DFT results

| compound | symmetry | theory | result |
|---|---|---|---|
| Sr2ScZn3Sn4 | P-4m2 | r2SCAN | unsigned quadrupole coupling constant (QCC) of Sc 9.30 MHz; Sc NQR frequency ν_NQR (highest line) 1.99 MHz |
| Sr3Al2TiO8 | P-3m1 | r2SCAN | unsigned quadrupole coupling constant (QCC) of Ti 7.21 MHz; Ti NQR frequency ν_NQR (highest line) 1.54 MHz |
| tetragonal WFeNiIr | I-4m2 | r2SCAN | unsigned quadrupole coupling constant (QCC) of Ni 5.78 MHz; Ni NQR frequency ν_NQR (highest line) 2.89 MHz |
| orthorhombic CsBaAs | Pnma | r2SCAN+rVV10 | unsigned quadrupole coupling constant (QCC) of Ba 41.0 MHz; Ba NQR frequency ν_NQR (highest line) 21.0 MHz; electric field gradient Vzz at As 1.99 ×10²¹ V/m²; As-site field-gradient asymmetry parameter 0.18; unsigned quadrupole coupling constant (QCC) of As 15.0 MHz; As NQR frequency ν_NQR (highest line) 7.53 MHz |
| monoclinic ScInSn | P2_1/c | r2SCAN | unsigned quadrupole coupling constant (QCC) of In 264 MHz; In NQR frequency ν_NQR (highest line) 41.0 MHz; electric field gradient Vzz at Sn -16.6 ×10²¹ V/m²; Sn-site field-gradient asymmetry parameter 0.95 |
| Zr2TiNi2 | P4/mbm | r2SCAN | unsigned quadrupole coupling constant (QCC) of Ti 9.30 MHz; Ti NQR frequency ν_NQR (highest line) 1.99 MHz; electric field gradient Vzz at Ni 6.01 ×10²¹ V/m²; Ni-site field-gradient asymmetry parameter 0.04; unsigned quadrupole coupling constant (QCC) of Ni 23.5 MHz; Ni NQR frequency ν_NQR (highest line) 11.8 MHz |
| tetragonal Ta4Nb4Au | I4/mmm | r2SCAN | unsigned quadrupole coupling constant (QCC) of Nb 51.6 MHz; Nb NQR frequency ν_NQR (highest line) 8.54 MHz |
| K2Mg2O3 | P21/c | r2SCAN | unsigned quadrupole coupling constant (QCC) of Mg 7.59 MHz; Mg NQR frequency ν_NQR (highest line) 2.25 MHz |
| orthorhombic ScZr6Zn | Amm2 | r2SCAN | unsigned quadrupole coupling constant (QCC) of Zn 7.21 MHz; Zn NQR frequency ν_NQR (highest line) 2.11 MHz |
| orthorhombic NaCuHfTeSe2 | Cmcm | r2SCAN | unsigned quadrupole coupling constant (QCC) of Cu 5.35 MHz; Cu NQR frequency ν_NQR (highest line) 3.07 MHz; electric field gradient Vzz at Hf 10.8 ×10²¹ V/m²; Hf-site field-gradient asymmetry parameter 0.07; unsigned quadrupole coupling constant (QCC) of Hf 880 MHz; Hf NQR frequency ν_NQR (highest line) 189 MHz |
| rhombohedral La2PdPt | R-3m | r2SCAN | unsigned quadrupole coupling constant (QCC) of Pd 10.6 MHz; Pd NQR frequency ν_NQR (highest line) 3.18 MHz |
| Hf3CuZn2 | P4/mmm | r2SCAN | unsigned quadrupole coupling constant (QCC) of Zn 0.421 MHz; Zn NQR frequency ν_NQR (highest line) 0.126 MHz |
| Sc6RuGa2 | P-62m | r2SCAN | unsigned quadrupole coupling constant (QCC) of Ga 36.8 MHz; Ga NQR frequency ν_NQR (highest line) 18.4 MHz |
| RbMg4Bi2Sb | P4/mmm | r2SCAN+rVV10 | unsigned quadrupole coupling constant (QCC) of Mg 7.41 MHz; Mg NQR frequency ν_NQR (highest line) 2.18 MHz; electric field gradient Vzz at Bi 10.4 ×10²¹ V/m²; Bi-site field-gradient asymmetry parameter 0.00; unsigned quadrupole coupling constant (QCC) of Bi 106 MHz; Bi NQR frequency ν_NQR (highest line) 17.7 MHz |
| monoclinic Rb2SrHgCl6 | P2_1/c | r2SCAN+rVV10 | unsigned quadrupole coupling constant (QCC) of Sr 4.47 MHz; Sr NQR frequency ν_NQR (highest line) 0.713 MHz |
| rhombohedral Ba2HfP2N6 | R-3m | r2SCAN | unsigned quadrupole coupling constant (QCC) of N 2.00 MHz; N NQR frequency ν_NQR (highest line) 1.62 MHz |